First-principles data

We ran rev-vdW-DF2 on a 2D sheet of Hf₃Ti₂S₂Se₈ (No. 12) (2 monolayers) and found that its conduction band minimum below the vacuum level is 5.6 eV.
When the (110) CoPt₄ surface (No. 87) (thickness t = 8.6 Å) is calculated with HSE06 (remark: doubtful: it includes the strain energy of another functional's geometry), the E_surf is 2.3 J m-2.